germanium ditelluride (#122) | r²SCAN | bulk modulus: 15 GPa
ZnCu2SiSe2S2 (#5), bands: hse06, direction: fastest, kelvin: 300, field: 100, length: 50 | ensemble Monte Carlo (on r2SCAN's valleys corrected by HSE06) | maximum drift velocity of electrons: 1.55 10⁷ cm/s | field at which electrons reach 90% of their maximum velocity: 27 kV/cm | field at the electrons' peak velocity: 38 kV/cm | fall of the electrons' velocity between the field of its maximum and twice that field: 26 % | drift velocity of electrons at 100 kV/cm: 0.99 10⁷ cm/s | mean energy of electrons at 100 kV/cm: 0.487 eV